DFT results

PBEsol run on ZrV3Mo2N6 [P3m1], neutral Zr vacancy, 48-atom cell finished: density of states within about 0.4 eV of the Fermi level = 0.532 states/eV per atom
WC run on Ti3Cu4 [I4/mmm], Ti-site Cd (10-fold site), on 1 of 15 sublattice sites finished: density of states within about 0.4 eV of the Fermi level = 0.563 states/eV per atom, net spin moment of the cell = 0.015 μB, largest spin moment on one atom = 0.003 μB
PET-OMat-S (machine-learned potential) run on ScCuPb [P-62m] finished: formation energy = -0.2 eV per atom
LDA run on Os2B3 [P63/mmc], (10-10) surface, slab thickness = 5.1 Å finished: work function = 5.5 eV
optPBE-vdW run on NpCuPO [P4/nmm], (100) surface, slab thickness = 7.4 Å finished: density of states within about 0.2 eV of the Fermi level = 1.321 states/eV per atom, spin polarisation near the Fermi level = 91.53 %, largest spin moment on one atom = 3.309 μB
PBEsol run on rock-salt MnN [Fm-3m], W substituting for Mn, 1 in 16 (remark: not the ground state) finished: substitution energy = 0.4 eV
LDA run on ZrTiSnS6, S-site Br (site 1 of 2) in a sheet, on 1 of 24 sublattice sites (remark: doubtful) finished: net spin moment of the cell = 0.969 μB
PBEsol+DMFT run on Ti2FeCoSb2 [I-42d], neutral interstitial C atom, supercell size: 24 atoms finished: largest lasting moment of a d shell in the paramagnet = 0.211 μB, largest instantaneous moment of a d shell = 1.707 μB
PBEsol run on Sc4TeSe5 [C2] finished: energy of mixing from Sc2Te3 and Sc2Se3 in the R-3c structure = 13.71 meV/atom, hole mass (harmonic mean over directions) = 0.313 m_e
r2SCAN run on RhNi2Al3 [P4/mmm], (101) surface, slab thickness = 13.8 Å finished: theoretical band gap = 0.0 eV
r2SCAN run on LiZr3 [I4/mmm] finished: lattice constant a = 4.368 Å, lattice constant c = 8.936 Å
r2SCAN-L run on Hf5Zn [P4/mmm], (110) surface, slab thickness = 8.9 Å finished: work function = 4.0 eV
HSE06 run on Ca5Pt2 [P-1], Ca-site Sc (10-fold site), on 1 of 20 sublattice sites finished: density of states within about 0.4 eV of the Fermi level = 0.476 states/eV per atom
r2SCAN run on MnFe2Ni2 [P4/mmm], (110) surface, slab thickness = 5.2 Å finished: density of states within about 0.2 eV of the Fermi level = 0.738 states/eV per atom, spin polarisation near the Fermi level = -54.82 %, largest spin moment on one atom = 4.180 μB
PBEsol run on SnGe5Se3Te3 [Cm] finished: bulk modulus = 44 GPa
PET-OMat-S (machine-learned potential) run on 4H-zinc sulphide [P63mc], S-site Ge (site 1 of 2), on 1 of 16 sublattice sites finished: substitution energy = 3.9 eV
PBEsol run on magnesium tetraboride [Pnma], Mg-site Lu, on 1 of 8 sublattice sites finished: substitution energy = -0.8 eV
LDA run on ZrNb2CN2 [P-3m1] (remark: doubtful: it includes the strain energy of another functional's geometry) finished: formation energy = -1.4 eV per atom
r2SCAN run on Zn7S3Te3Se [Cm] finished: formation energy = -0.7 eV per atom
LDA run on V4PS8 [F-43m], neutral V-on-S antisite (4-fold site), 26-atom cell, from the pure elements (remark: doubtful: it includes the strain energy of another functional's geometry) finished: formation energy = 2.3 eV
r2SCAN run on Ta2NbAsP2 [Amm2], (010) surface, slab thickness = 5.0 Å finished: work function = 4.4 eV
r2SCAN+SOC run on Ba8AuIn2 [C2/m], (001) surface, 7.6 Å film finished: work function = 2.5 eV
BEEF-vdW run on BaCa2Zn2Ga2 [R-3m] finished: density of states within about 0.2 eV of the Fermi level = 0.469 states/eV per atom
HSE06 run on Cd3HgZn2S6 [P3m1], Te substituting for S (site 5 of 6), 1 in 18 finished: theoretical widest gap near the Fermi level = 1.792 eV, theoretical gap between filled and empty levels = 1.792 eV
PBEsol run on Ra2VNbO6 [Fm-3m], neutral Ra vacancy, 30-atom cell (remark: not the ground state) finished: density of states within about 0.4 eV of the Fermi level = 0.298 states/eV per atom, spin polarisation near the Fermi level = 71.03 %, net spin moment of the cell = 3.913 μB, largest spin moment on one atom = 1.120 μB
PBEsol run on V2NbTa2C5 [I4/mmm], (110) surface, slab thickness = 4.3 Å finished: work function = 3.6 eV
r2SCAN-L run on FePd3 [P63/mmc], Ru substituting for Fe, 1 in 6 finished: density of states within about 0.4 eV of the Fermi level = 0.869 states/eV per atom, spin polarisation near the Fermi level = -45.16 %, net spin moment of the cell = 24.26 μB, largest spin moment on one atom = 3.338 μB
PBEsol run on Ti2Pd2GaSb [I-42d], (110) surface, slab thickness = 4.3 Å finished: theoretical band gap = 0.0 eV
PBEsol run on SrMg2Zn2 [I4/mmm], neutral interstitial N atom, supercell size: 25 atoms finished: density of states within about 0.4 eV of the Fermi level = 0.562 states/eV per atom
HSE06 run on LiHTe [Pmc21], (110) surface, slab thickness = 7.4 Å finished: electron affinity = 2.0 eV
HSE03+SOC run on TaPtZn2 [P4mm], (110) surface, 6.0 Å film finished: theoretical band gap = 0.0 eV
PBEsol run on UCu5 [F-43m], neutral U vacancy, supercell size: 24 atoms finished: spin polarisation near the Fermi level = 53.47 %